First-principles data

| formula | symmetry | theory | K0 [GPa] |
|---|---|---|---|
| rhombohedral Co2AgAl4 | R3m | PET-OMat-S (machine-learned potential) | 106 |
| trigonal FeCo3Ni8 | P-31m | PBEsol | 232 |
| tetragonal Sn5BiSb4 | I4/mmm | PBEsol | 58 |
| monoclinic CaZnP | C2/m | PET-OMat-S (machine-learned potential) | 56 |